Task: estimate the rev-vdW-DF2 result for one substitutional tin atom on the molybdenum sublattice 0.1 Å beneath the Mo/Si-terminated (110) facet of tetragonal-phase MoSi₂ (Sn displaced from the lattice site after relaxation) (remark: this method missed its lab check on pure metals).
Answer: substitutional energy of Sn at the Mo site (reference states: crystalline α-Sn and Mo) 1.24 eV and energy of segregation from the corresponding site 4.6 Å deep to this site (negative if favorable) -4.20 eV

Q: What does HSE06 on r2SCAN+rVV10 geometries give for a bilayer of WSiGeN4 (N-Ge-N-W-N-Si-N from the bottom) on WSiGeN4 (N-Si-N-W-N-Ge-N from the bottom) in AbBcBbA BcCaCcB stacking (atomic planes listed from the bottom, A/B/C for anions and a/b/c for cations) (remark: not checked against measurements)?
A: The avg. ESP at upper-layer atoms minus avg. ESP at lower-layer atoms is 90.5 mV.